Computed values

We ran r²SCAN on Sn4SSeTe2 (R3m) and found that its min. optical phonon freq. at Γ (imag. as negative) is 30.34 cm^-1.

We ran SevenNet-l3i5 (machine-learned potential) on Lu2TeS (R-3m) and found that its volume is 23.6 Å3/atom.

We ran r2SCAN+rVV10 on SrMg2Ag4 (I4/mmm) and found that its E_f is -0.22 eV/atom.

When KRb2Cu3As2 (R-3m) is calculated with HISS, the harmonic mean of the directional hole effective masses is 0.972 mₑ, the G_VRH is 7.47 GPa, the Hill Young's modulus E_H is 20.23 GPa, the c11 is 37.03 GPa, the c12 is 11.20 GPa and the c13 is 17.53 GPa.

We ran SevenNet-l3i5 (machine-learned potential) on NiCuAl (Amm2) and found that its volume is 14.2 Å3/atom.

We ran PBEsol+U on tricopper nitride (Pm-3m) (+2.4% equibiaxial strain in (110)) and found that its energy relative to the unstrained structure is 7.464 meV atom⁻¹ and its avg. in-plane stress (+ = tension) is 3.521 GPa.

When MgHfO3 (R32) is calculated with r²SCAN (remark: doubtful), the harmonic mean of the directional hole effective masses is 9.141 mₑ.

When rhombohedral zinc thioindate (+0.5% equibiaxial strain in (0001)) is calculated with rVV10, the min. optical phonon freq. at Γ (imag. as negative) is 30.87 cm^-1.